Calculations on a (001)-oriented surface of fcc cadmium metal (film 13.5 angstroms in thickness) with DFT-PBE (remark: doubtful) yield a density of states N(E) averaged over approximately EF ± 0.2 eV of 0.387 states/eV per atom.
Calculations on ordered Cd0.25Mg0.25Hg0.5S0.25Te0.75 [#6] with MACE-MPA-0 (machine-learned potential) yield a Hill shear modulus of 13.74 GPa, an isotropic Young's modulus in the Voigt–Reuss–Hill (VRH) scheme of 36.64 GPa, a highest Gamma-point phonon wavenumber of the calculated cell of 287.3 cm-1, an E_mix (ref. CdHg3STe3 and CdMg3STe3, both Pmm2) of 9.741 meV per atom, a VRH Poisson's ratio of 0.333 and an isotropic aggregate VP of 3.061 km s⁻¹.
Calculations on TiMo3N4 [P-6m2] with rSCAN yield a density of states N(E) averaged over approximately EF ± 0.4 eV of 0.427 states/eV per atom.
With DFT-r2SCAN, we obtain for boron nitride (BN) [#42] (at a (010) biaxial strain of +0.75%) a calculated widest DOS gap near the Fermi level EF of 3.862 eV and a calculated energy separation between the highest filled and lowest empty states of 3.862 eV. Experiment gives unstrained BN (hexagonal, P63/mmc) a band gap of 5.8 eV (298 K).
With DFT-PBEsol, we obtain for a (10-10)-oriented surface of tungsten mononitride (WN) [#186] (film 7.6 angstroms in thickness) a density of states N(E) averaged over approximately EF ± 0.4 eV of 0.591 states/eV per atom.
Calculations on a (001)-oriented surface of B1 zinc(II) oxide (film 4.3 angstroms in thickness) with HSE06@PBE yield a conduction band minimum below the vacuum level of 4.25 eV. Experimentally, ZnO (P63mc) has an electron affinity of 4.3 eV (quoted as conduction band energy).
With SevenNet-0+D3(BJ) (machine-learned potential), we obtain for the point defect Mg_{Al}^× in MgAl2SiO6 [#164] (40-atom host supercell, chemical potentials taken from the elemental phases) an E_form of 3.06 eV.
With DFT (LDA), we obtain for a (11-20)-oriented surface of ordered PbTe0.5S0.5 [#166] (film 8.7 angstroms in thickness) an ionization energy of 4.88 eV.
Calculations on Tl6SeI5 [#44] (two widely spaced dopants) with DFT (LDA) (remark: doubtful) yield a net magnetic moment of the simulation cell (spin only) of 0.000 Bohr magnetons and a largest atomic spin magnetic moment of 0.000 Bohr magnetons.
Calculations on the (010) surface of HfZr2MoC4 [Cm] (6.5 Å film) with DFT-PBE yield a mean NN distance of 2.115 Å, a height difference between the highest and lowest nuclei in the film of 4.841 Å and a shortest interatomic distance of 2.015 Å.
With DFT-PBE, we obtain for the point defect V_{Zr}^× in ordered Zr0.5Ti0.5Si [#31] (32-atom supercell) an average outward relaxation of the first-neighbor shell around the defect of -0.078 Å and a greatest distance moved by any host atom of 0.122 Å.
Calculations on TaVSi4 (tantalum vanadium silicide) [#22] with DFT-PBEsol yield a cell volume per atom of 13.5 Å3/atom.
Calculations on ordered GaP0.8As0.2 [#8] with PBE0@PBE yield a calculated widest DOS gap near the Fermi level EF of 2.803 eV and a calculated energy separation between the highest filled and lowest empty states of 2.803 eV. Experimentally, GaP0.8As0.2 (alloy, F-43m) has a band gap of 2.06 eV (polycrystal, indirect, photovoltaic and luminescence).
Calculations on a neutral P-on-As antisite in Ga2PAs [P-4m2] (32-atom cell, from the pure elements) with PET-OMat-S+D3(BJ) (machine-learned potential) yield an E_form of -0.23 eV.
With vdW-DF-cx, we obtain for TaSiC2 [#156] a density of states N(E) averaged over approximately EF ± 0.4 eV of 0.255 states/eV per atom.
Calculations on the point defect V_{La}^× in La3AgGeS7 [#173] (24-atom supercell) with DFT-PBE (remark: doubtful: the moment doesn't fit the electron count, so bands are partly filled on this k-mesh) yield a calculated widest DOS gap near the Fermi level EF of 1.553 eV and a calculated energy separation between the highest filled and lowest empty states of 0.000 eV. When undoped La3AgGeS7 (hexagonal, P63) is measured, the band gap is 2.5 eV.
Calculations on the (001) surface of galena (PbS) [Fm-3m] (6.0 Å film) with DFT-PBE yield a conduction band minimum below the vacuum level of 2.72 eV. In the lab, PbS (Fm-3m) shows an electron affinity of 4.6 eV (300 K).
With DFT-PBEsol, we obtain for W2MoN3 [P-6m2] (remark: without LO-TO splitting) a highest optical phonon frequency at Γ of 501 cm-1.
Calculations on a (11-20)-oriented surface of ordered AlP0.5Sb0.5 [#160] (film 4.1 angstroms in thickness) with DFT-HSE06 yield a calculated band gap Eg of 2.55 eV.
Calculations on a (11-20)-oriented surface of ordered Sn0.5Ge0.5Se0.5Te0.5 [#160] (film 19.1 angstroms in thickness) with vdW-DF-C09 yield a conduction band minimum below the vacuum level of 4.13 eV.
With DFT-PBEsol, we obtain for RuRh3Ni2 intermetallic [#12] a Rh–neighbour distance averaged over the 12 closest atoms of 2.613 Å.
Calculations on ordered In0.8Ga0.2As [#44] with SCAN (remark: doubtful: it includes the strain energy of another functional's geometry) yield an enthalpy of formation of -0.33 eV/atom.
With DFT-PBE, we obtain for the point defect V_{Fe}^× in elemental iron (Fe) [#139] (32-atom supercell) an average outward relaxation of the first-neighbor shell around the defect of -0.019 Å and a greatest distance moved by any host atom of 0.036 Å.
Calculations on the point defect Te_{Se}^× (site 2 of 2) in CsRbTeSe4 [#8] (28-atom host supercell, chemical potentials taken from the elemental phases) with r²SCAN+D4 (remark: doubtful: it includes the strain energy of another functional's geometry) yield an E_form of 0.18 eV.